Formula; Theory; Remark; Adatom–Co bond length (shortest) at the lowest-barrier diffusion transition state [Å]; Transition-state height above the clean surface's topmost atom, for the lowest-barrier hop [Å]; Bader charge at the saddle point of the lowest-barrier hop [e]; Magnitude of the Hirshfeld atomic spin population N↑ − N↓ of the adatom at the easiest hop's saddle point [μ_B]
a single Cu adatom on Co(0001) with Si in a quarter of its top layer; RPBE; the added element's arrangement is assumed; 2.38; 1.92; 0.04; 0.06